{"compound": "a-SiO₂ (4.1 Si-CH₃/nm²)", "system": "reaction HfCp(NMe2)3 → Hf(C5H5)(NMe2)2* + NMe2* (opening one of the surface's Si-O bonds; HfCp(NMe2)3 = (cyclopentadienyl)tris(dimethylamido)hafnium), 1.45 nm² supercell, gas pressure 10 Pa", "method": "transition-state theory on rev-vdW-DF2//r2SCAN+rVV10", "remark": "this method missed its lab check on sticking probabilities; an unconfirmed saddle; may include the release of crowding strain; one patch of a glass that a learned potential made; the product can fall back, so it assumes a further step that takes 1 s; the slab may have a lower form; with estimated vibrations", "base-10 logarithm of the per-site net rate in s⁻¹ at 150 °C, assuming no competing reactions": -14.7, "base-10 logarithm of the per-site net rate in s⁻¹ at 250 °C, assuming no competing reactions": -15.0, "base-10 logarithm of the per-site net rate in s⁻¹ at 350 °C, assuming no competing reactions": -15.1, "base-10 logarithm of the per-site net rate in s⁻¹ at 450 °C, assuming no competing reactions": -15.2}
{"compound": "a-Si₃N₄ with 4.3 NH₂/nm² and 4.3 NH/nm²", "system": "reaction N-[C3H7Cl2Si]* + HfCp(NMe2)3 → N-Hf(C5H5)(NMe2)2* + [C3H7Cl2Si]NMe2 (HfCp(NMe2)3 = (cyclopentadienyl)tris(dimethylamido)hafnium) at a full inhibitor layer of trichloro(propyl)silane (bound by Si(nPr)Cl3 + H* → SiC3H7Cl2* + HCl; 2.6 per nm²), 1.16 nm² supercell, gas pressure 10 Pa", "method": "transition-state theory on HSE06-D3(BJ)//r2SCAN+rVV10", "remark": "not checked against measurements; from a constrained structure, not a true saddle; its edge-sharing tetrahedra may be unusually reactive; one patch of a glass that a learned potential made; the final products' energy is unknown; the slab has a lower form; with estimated vibrations", "base-10 logarithm of the per-site net rate in s⁻¹ at 150 °C, assuming no competing reactions": -82.6, "base-10 logarithm of the per-site net rate in s⁻¹ at 250 °C, assuming no competing reactions": -67.7, "base-10 logarithm of the per-site net rate in s⁻¹ at 350 °C, assuming no competing reactions": -57.5}